Simulation summary

1. F2OTe in P21, (1 0 -1)-oriented surface, top layer F, then F, 2 Te and O: DFT-r2SCAN surface formation energy 0.18 J m⁻²
2. Sr3CoIrO6 in R-3c, (11-20) surface, ending in 2 Sr over 2 O: DFT-r2SCAN surface formation energy 1.05 J m⁻²
3. MoWZr in Imma, (1 0 1)-oriented surface, top layer half a plane of Mo, then Zr: DFT-r2SCAN surface formation energy 3.00 J m⁻²
4. bridgmanite (magnesium metasilicate), (1 2 0)-oriented surface, top layer O, then O and MgO: DFT-r2SCAN surface formation energy 1.17 J m⁻²
5. Al2Ca3O8Ti in P21, (1 0 -1)-oriented surface, top layer CaAl, then O: DFT-r2SCAN surface formation energy 1.91 J m⁻²
6. AgLi2Sn in F-43m, (1 0 0)-oriented surface, top layer half a plane of LiAg, then LiSn: DFT-r2SCAN surface formation energy 0.91 J m⁻²
7. CuCdF4 in I4/mcm, (100) surface, ending in 2 F over CuCd: DFT-r2SCAN surface formation energy 0.55 J m⁻²
8. AgIn2AsTe2 in I-4m2, (001) surface, ending in half a plane of Ag over Te: r2SCAN+rVV10 surface formation energy 0.32 J m⁻²